Calculated properties

β-Si3N4 (P63/m), Ti dopant on a Si site complexed with interstitial H, charge 0, spin 1/2, about Cs symmetry, nucleus: N with 2 Si at 1.67 Å and 1 Ti at 1.91 Å, 1.91 Å from the atom with the most spin / HSE / isotropic ¹⁴N hyperfine coupling a: -4.86 MHz / axial ¹⁴N hyperfine coupling b (A∥ = a + 2b): 1.03 MHz / quadrupole coupling eQVzz/h of ¹⁴N: 1.19 MHz / field-gradient asymmetry η: 0.02 / net spin on the atom (in its Voronoi cell): 0.022 electrons / net s spin on the atom (in its PAW sphere): -0.002 electrons
amorphous gallium-zinc oxide (1:5 Ga:Zn), Zn atom (neighbours O at 1.90, 1.98 and 2.00 Å; nearest metal Ga at 2.68 Å; 1.94 Å from the defect) at an O vacancy (charge +1; the missing O was bonded to 1 Ga and 3 Zn; nearest metals Ga at 1.5 Å, Zn at 1.9 Å, Zn at 2.2 Å, Zn at 2.3 Å and Zn at 3.4 Å) / r²SCAN (remark: a learned potential made the glass; this form is never the stable one in HSE06) / net s spin on the atom (in its PAW sphere): 0.032 electrons / net p spin on the atom (in its PAW sphere): 0.049 electrons / net d spin on the atom (in its PAW sphere): 0.015 electrons